First-principles data

Crystal, Space group, Functional, Result
Sr5Bi2OTe, P4/mmm, HSE06, elastic modulus C33 71.35 GPa; elastic modulus C44 19.55 GPa; νH 0.234; polycrystalline longitudinal sound velocity 3.602 km/s; transverse elastic wave velocity in the polycrystal 2.123 km/s; elastic-constant Debye temperature TD 217.4 K
BaCuCrF6, C2, r2SCAN, onset energy of strong light absorption (abs. coeff. 10/μm) 6.584 eV; reflectivity R(λ = 589 nm) 4.721 %; refractive index n (λ = 589 nm) 1.554; 589 nm extinction coefficient 0.033; refractive index n (λ = 193 nm) 1.880; 193 nm extinction coefficient 0.082
Ta2Pd2GeSi, Pmc21, r2SCAN, density of states N(E) averaged over approximately EF ± 0.4 eV 0.492 states/eV per atom; GH 76.63 GPa; Hill Young's modulus EH 204.5 GPa; νH 0.335; polycrystalline longitudinal sound velocity 5.029 km/s; transverse elastic wave velocity in the polycrystal 2.507 km/s
CaAl2SnO6, P-3m1, HSE06+D3, bulk modulus 174 GPa